We ran r2SCAN on cubic MnNiO2 in Fd-3m and found that its largest altermagnetic splitting is 0.08 eV, its mean altermagnetic splitting is 0.016 eV and its lead of the best altermagnetic order over the best other is 29.2 meV per magnetic atom.